{"formula": "orthorhombic lithium manganese(III) oxide", "sg": "Fddd, #70", "case": "neutral lithium-on-manganese antisite, 32-atom cell", "xc": "PBEsol+SOC", "total spin magnetic moment of the cell [Bohr magnetons]": 3.999, "maximum atom-resolved spin moment [Bohr magnetons]": 3.468, "magnitude of the largest atomic orbital magnetic moment [Bohr magnetons]": 0.014}
{"formula": "tetragonal Fe7Si", "sg": "I4/mmm, #139", "case": "(100) face, 3.9 Å film", "xc": "HSE06", "D(E) averaged from about 0.2 eV below to about 0.2 eV above E_F [states/eV per atom]": 0.399, "spin polarization near E_F [%]": -34.45, "maximum atom-resolved spin moment [Bohr magnetons]": 3.108}
{"formula": "3R-copper indium oxide", "xc": "HSE06", "calculated widest band gap in the vicinity of the Fermi level [eV]": 1.711, "calculated energy gap between occupied and unoccupied states [eV]": 1.711}
{"formula": "antifluorite dimagnesium carbide", "case": "(110) face, 3.8 Å film", "xc": "PBEsol", "surface energy [J/m^2]": 1.27}
{"formula": "trigonal HfTe6Ti2", "sg": "P-31m, #162", "xc": "r2SCAN+D3(BJ)", "volume [Å3/atom]": 28.3}
{"formula": "monoclinic Ge3LaPt", "sg": "P2/m, #10", "case": "(100) face, 4.2 Å film", "xc": "PBEsol", "D(E) averaged from about 0.2 eV below to about 0.2 eV above E_F [states/eV per atom]": 0.564}
{"formula": "Sn2GeSi", "sg": "P-3m1", "case": "(10-10) surface, 11.0 Å film, hydrogen-capped", "xc": "PBEsol", "D(E) averaged from about 0.2 eV below to about 0.2 eV above E_F [states/eV per atom]": 0.047, "surface energy referenced to the bulk and molecular H2 [J/m^2]": 0.103}
{"formula": "Zr2TiS4Se2", "sg": "Cm", "case": "neutral S vacancy (site 4 of 4), 36-atom cell", "xc": "r2SCAN", "total spin magnetic moment of the cell [Bohr magnetons]": 2, "maximum atom-resolved spin moment [Bohr magnetons]": 0.537}
{"formula": "tetragonal Ga2In6Sr", "sg": "P4/mmm, #123", "case": "substitutional aluminum impurity at the gallium site, 1 in 8", "xc": "r2SCAN", "a-axis lattice constant [angstrom]": 4.565, "c-axis lattice parameter [angstrom]": 11.04, "mean distance between the dopant and the closest atom [angstrom]": 2.507, "change in cell volume per atom [%]": 0.052}
{"formula": "orthorhombic Ga5Sb3Se3", "sg": "Pmm2, #25", "xc": "PET-OMAD-S (machine-learned potential)", "elastic Debye temperature θ_D [K]": 204.0}
{"formula": "triclinic Al4In2N3P3", "sg": "P1, #1", "case": "neutral vacant aluminum site (site 1 of 4), 24-atom cell, from the pure elements", "xc": "HSE06", "remark": "doubtful: it includes the strain energy of another functional's geometry", "formation energy E_f [eV]": 1.39}
{"formula": "trigonal Co8Nb2TaW", "sg": "P3m1, #156", "case": "neutral vacant cobalt site (site 2 of 4), 36-atom cell, from the pure elements", "xc": "r2SCAN", "remark": "doubtful: the cells may be in different spin or electronic states, so their differences needn't come from the stated change", "formation energy E_f [eV]": -0.89}